SnReS4 [P-6m2], Br substituting for S (next to 3 Re), 1 in 16; PBE+D3(BJ); cell parameter a: 3.430 Å; length of lattice vector c: 11.78 Å; doped-site bond distance d_avg, averaged over the 3 nearest neighbours: 2.739 Å; lattice volume change on a per-atom basis: 1.955 %